Compound; Symmetry; Case; Method; Result
YNi2In; R-3m; (11-20) surface, 6.6 Å film; HLE17; work function 4.14 eV
Rb2CuAuI2Br4; Fmmm; -; DFT-PBEsol; volume 32.7 Å³ per atom